MgF2(110), reaction Mg(tfac)* + F* + Htfac(g) → Mg(tfac)2* + HF(g) (tfac = trifluoroacetylacetonate) at a top Mg atom (originally bonded to 5 F), surface area of 1.58 nm² per cell by RPBE//r²SCAN+rVV10 (remark: not checked against measurements; a state may be metastable) => ΔE of ligand uptake 2.06 eV
monoclinic HfO2 (P21/c), Ca on Hf's site next to F on O's site, charge 0, spin 1/2, on the O site with 3 Hf at a mean 2.08 Å, about C1 symmetry, nucleus: Ca with 1 F at 2.23 Å and 6 O at 2.25 to 2.38 Å, part of the defect, 2.35 Å from the atom with the most spin by r²SCAN on HSE06 geometries (remark: this charge is never the stable one; the isotropic part lacks core polarization) => ⁴³Ca Fermi contact coupling -10.3 MHz, anisotropic ⁴³Ca hyperfine constant b (A∥ = a + 2b) -2.67 MHz
aqueous conversion of [Bi(H2PO4)2(H2O)4]⁺ (distorted pentagonal pyramidal, singlet, ligand bound by 2 phosphoryl O, protonated at phosphoryl O ×4) to [Bi(H2PO4)2(H2O)3]⁺ (square pyramidal, singlet, ligand bound by 2 phosphoryl O, protonated at phosphoryl O ×4), balanced by liquid water; ligand, in any protonation state: phosphate by LC-ωPBE-D3(BJ)/SMD//B3LYP-D4 with no outer waters (remark: not checked against measurements) => standard Gibbs energy change (ΔG°, 25 °C) 2.6 kJ mol⁻¹
the aqueous cleavage of the B-O bond of B(OH)2-OSi(OH)3 (a cluster model of borosilicate glass) by HF, no further explicit waters, etchant at 1 mol/L, associative path by ωB97M-V/SMD//B3LYP-D4 (remark: this method missed its lab check) => largest free energy barrier at 25 °C measured from the reactants or any preceding minimum 101.9 kJ mol⁻¹, common logarithm of the transition-state theory (TST) rate per bond per second in 1 molar etchant at 25 °C -5.1, log10 of the dilute-limit bimolecular TST rate constant per bond in M⁻¹ s⁻¹ at 25 °C -5.1
In-Zn-O in the amorphous phase (In:Zn at. ratio 5:1), In atom (neighbours O at 2.08, 2.13, 2.15, 2.18 and 2.21 Å; H at 1.89 Å; nearest metal Zn at 3.13 Å; 1.89 Å from the defect) at an O vacancy with one H 4.1 Å away (charge +1; as H on metal; the missing O was bonded to 4 In; the metals nearest to the vacant site are In at 2.2 Å, In at 2.3 Å, In at 2.5 Å, In at 2.7 Å and Zn at 2.9 Å) by LAK ΔSCF on r²SCAN geometries (remark: not checked against measurements; a learned potential made the glass; without the cell's charged background, about 0.2 eV higher per unit of positive charge) => In 3d chemical shift in binding energy, referenced to the average of all In sites in the defect-free film -0.28 eV
cubic Y2O3 (Ia-3), Al incorporated on the Y sublattice paired with Zr incorporated on the Y sublattice (Al(Y)–Zr(Y)), charge 0, spin 1/2, on the Y site with 6 O at a mean 2.28 Å and the Y site with 6 O at a mean 2.28 Å, about C1 symmetry, nucleus: Y with 6 O at 2.24 to 2.39 Å, 3.84 Å from the atom with the most spin by HSE06 hybrid DFT (remark: hardly checked against measurements for such a metal; the orbital term is left out, and may be large; the isotropic part lacks core polarization) => isotropic hyperfine constant a of yttrium-89 -18.2 MHz, axial component b of the ⁸⁹Y hyperfine tensor (where A∥ = a + 2b) -2.26 MHz
a-InGaZnO4 with 6.9 OH/nm², reaction O-Ti(NMe2)3* + H2O → O-Ti(NMe2)2(OH)* + HNMe2 (co-reactant's ligand exchange; following O-H* + Ti(NMe2)4 → O-Ti(NMe2)3* + HNMe2; the grafted Ti is bonded to two O of the surface), A = 1.16 nm² per surface cell by r²SCAN+rVV10 (remark: this method missed its lab check on barriers; a higher saddle may lie on the way; one patch of a glass that a learned potential made; the path ends above the lowest product, and the step's own rise may be far lower) => overall barrier height, largest energy difference between any state and a later, higher one, counting desorption 1.06 eV
single Sr atom on free-standing ML 1T-HfS2 with a top-bottom S vacancy pair at the shortest possible separation, in its adsorbed configuration by r²SCAN+rVV10 (remark: this method missed its lab check) => atom-to-midplane distance of the sheet 2.90 Å
wurtzite AlN (P63mc), Ga on Al's site next to interstitial N, charge +2, spin 1/2, about C1 symmetry, nucleus: N with 1 N at 1.18 Å and 2 Al at 1.95 to 2.00 Å, part of the defect, 1.18 Å from the atom with the most spin by HSE06 hybrid DFT => isotropic ¹⁴N hfcc 0.58 MHz, axial part b of the ¹⁴N hyperfine interaction (A∥ = a_iso + 2b) 16.5 MHz, ¹⁴N NQCC 4.56 MHz, asymmetry of the EFG tensor 0.29, N↑ − N↓ in the atom's Voronoi cell 0.255 electrons, Ns↑ − Ns↓ in the atom's PAW sphere 0.003 electrons
Ir(111) surface with a 1/4 ML (2×2) oxygen overlayer in fcc hollow sites, surface Ir atom (bonded to H and 9 Ir; 1.2 Å below the adsorbate-free surface's top heavy atom) beside reacted SiH3(NEt2) (split into C4H11NSi (on Ir and O), OH (with O from the slab, with no bond to the surface) and H (on Ir)), adsorbed at a surface density of 0.98 × 10¹⁴ per cm² by RPBE ΔSCF on r²SCAN+rVV10 geometries (remark: its lab check passed, but had no case like this; other products may be lower) => Ir 4f7/2 binding energy (referenced to the Fermi level, calibrated to one measured line) 60.46 eV, EB(Ir 4f7/2) − EB(substrate Ir 4f7/2) -0.35 eV
non-crystalline In–Ga–Zn oxide with [In]:[Ga]:[Zn] = 3:2:1, O atom (neighbours Ga at 1.85 Å (which has 3 O), In at 2.04 Å (6 O), In at 2.28 Å (6 O); 3.04 Å from the defect) at an O vacancy holding one H (charge 0; as H on metal; the missing O was bonded to 2 In, 1 Ga and 1 Zn; nearest metals Zn at 1.9 Å, Ga at 2.0 Å, In at 2.5 Å, In at 3.0 Å and In at 3.6 Å) by LAK on r²SCAN geometries (remark: not checked against measurements; a learned potential made the glass; it may ionize in a larger cell; this form is never the stable one in HSE06) => isotropic hyperfine interaction constant of the ¹⁷O nucleus -70.6 MHz, principal ¹⁷O HFCC (smallest in magnitude) -62.1 MHz, ¹⁷O hyperfine principal value (intermediate in magnitude) -63.1 MHz, ¹⁷O hyperfine tensor eigenvalue of greatest magnitude -86.5 MHz
In-Ga-O in the amorphous phase (In:Ga at. ratio 1:2), O atom (bonded to 1 In and 2 Ga; 3.20 Å from the defect) at interstitial H (charge -1; as a hydroxyl; nearest metals Ga at 2.4 Å, In at 2.6 Å, Ga at 2.7 Å, Ga at 2.8 Å and Ga at 3.1 Å) by r2SCAN meta-GGA (remark: not checked against measurements; a learned potential made the glass; metals trap two of the electrons, and in HSE06 such forms are almost never as stable as charge +1; includes a lasting rearrangement of the glass; without the cell's charged background, about 0.2 eV higher per unit of positive charge; with the core hole its sign may differ) => O 1s binding energy shift without final-state effects, relative to the O average in the defect-free film 0.21 eV, initial-state oxygen 1s core-electron binding energy minus that of the same atom without the defect 0.10 eV
reaction Ru(EtCp)(dmpd)* → Ru(cyclo[C(CH2CH3)CCHCHCH])(dmpd)* + H* on Ru(10-15) precovered with 5.9 CO per nm², 1.69 nm² cell, dmpd: 2,4-dimethylpentadienyl by r²SCAN+rVV10//rev-vdW-DF2 (remark: the same calculation in rev-vdW-DF2 missed its lab check on clean surfaces' barriers; the barrier may be too high, as the path starts above the reactants' lowest state) => transition-state energy relative to the adsorbed reactant 1.49 eV
cubic Ga7AlAs8 (F-43m), vanadium incorporated on the Al sublattice, alloy with an ordered atomic arrangement by DD-RSH-CAM (remark: spin-orbit coupling matters here, and is left out; less sure for a partly filled d or f shell; this method missed its lab check) => (0/−) charge transition level above the VBM 1.23 eV, (0/−) charge transition level below the CBM 0.48 eV
Al3Ir (P63/mmc), free-standing 1.07 nm thick (11-20) film, 5 atomic layers by RPBE on rescaled r²SCAN geometries (remark: this method missed its lab check on elements' work functions) => WF 4.47 eV
dissociation of SiI2* into SiI* and I* on Si-terminated hexagonal MoSi2(10-11) by harmonic transition-state theory on optB88-vdW//rev-vdW-DF2 (remark: the same calculation in rev-vdW-DF2 missed its lab check on barriers; the surface itself rearranges) => 200 °C forward rate constant, log10(k/s⁻¹) 10.5, 300 °C forward rate constant, log10(k/s⁻¹) 10.9, 400 °C forward rate constant, log10(k/s⁻¹) 11.1, log10 of the site-normalized backward rate constant in s⁻¹ at unit coverages, 300 °C 6.4
zinc-blende CdTe (F-43m), W incorporated on the Cd sublattice (W(Cd)), lowest-energy structure taken separately for each charge by r2SCAN meta-GGA (remark: not checked against measurements) => relaxation volume in charge state +2 with the Fermi level at the valence band maximum 6.2 Å^3, relaxation volume for q = +2, EF at the CBM 31.7 Å^3, dE_f/dε_∥ ((001) biaxial strain, tension positive, charge state +2, EF = E_VBM) -10 meV/%, formation energy change per unit tensile strain under [110] uniaxial stress, q = +2, EF at the valence band maximum -5 meV/%
β-Si3N4(0001) with 6.0 NH2 and 6.0 NH per nm², band of the bend of NH bonded to Ru and Si (mixed with the bend of CH bonded to two C and Ru; the higher in wavenumber of 2 such; one mode per cell) at the reacting site after the step N-H* + Ru(EtCp)(dmpd) → N-Ru(EtCp)* + Hdmpd (dmpd = 2,4-dimethylpentadienyl), 1.5 nm² cell by r²SCAN+rVV10 (remark: such values missed their lab check in r2SCAN+rVV10; the product may have lower forms) => vibrational frequency in the harmonic approximation 1029 cm^-1
ZnTe (F-43m), interstitial H next to interstitial H, charge 0, nearly D2d symmetry, local vibrational mode: the 4th highest of 4, a hindered rotation of H2, far from harmonic, degenerate, in a phonon gap by r2SCAN meta-GGA => fractional contribution of one of the defect's two hydrogen atoms to the kinetic energy of the mode 0.23, squared amplitude of the normalised mass-weighted eigenvector on a nearby Zn atom (highest value among 4 such atoms) 0.12, fractional contribution of a nearby zinc atom to the kinetic energy of the mode (2nd highest of 4 such contributions) 0.10, modal KE fraction on the other defect H 0.10, fractional contribution to the mode kinetic energy from a Te atom in the neighbourhood of the defect 0.10, fraction of the mode's kinetic energy on a nearby Zn atom (3rd largest contribution among 4 such atoms) 0.08
Hf0.5Zr0.5O2 + 3.12 at.% Be (cation basis), orthorhombic Pbca, antipolar, with 1.56% of O sites empty to balance the dopant charge, coherent with the (111) plane of the polar phase at -2% biaxial strain, in its own most stable orientation, one SQS supercell (Zr16Hf15BeO63) by DFT (PBEsol) (remark: not checked against measurements) => energy above the polar Pca2_1 film -13.3 meV per formula unit
Σ5 (310)[001] symmetric tilt coincidence-site-lattice boundary in CsCl-type IrAl with Zn occupying the Ir site, solute coverage of one atom per 0.85 nm² by r2SCAN meta-GGA (remark: not checked against measurements) => solute binding energy at the most stable site relative to a substitutional site in bulk IrAl, negative if bound -1.08 eV
diamond cubic Si (Fd-3m), Au on Si's site next to Sb on Si's site, charge -1, spin 1/2, about Cs symmetry, nucleus: Sb with 3 Si at 2.53 Å and 1 Au at 2.64 Å, part of the defect, 2.64 Å from the atom with the most spin by r²SCAN on HSE06 geometries (remark: the isotropic part lacks core polarization; in a test radical the isotropic part was over 25% off the all-electron value) => isotropic ¹²¹Sb hyperfine coupling constant -74.0 MHz, anisotropic ¹²¹Sb hyperfine constant b (A∥ = a + 2b) -2.11 MHz
step Si3H8* + F* → SiH3SiH2SiH2* + HF* on the C54 TiSi2(131) surface terminated by Si/Ti (setting a < b < c) by RPBE//rev-vdW-DF2 (remark: only an estimate, as no saddle converged; further bonds break past the saddle) => activation energy relative to the separately adsorbed reactants 1.91 eV
argutite (GeO2), As incorporated on the Ge sublattice paired with Ga incorporated on the Ge sublattice (As(Ge)–Ga(Ge)), charge 0, atom: O with 1 As at 1.80 Å, 1 Ge at 1.92 Å and 1 Ga at 1.97 Å, 1.8 Å from the defect by HSE06 ΔSCF on r²SCAN geometries (remark: such values missed their lab check) => O 1s binding energy shift with respect to the pristine bulk 0.05 eV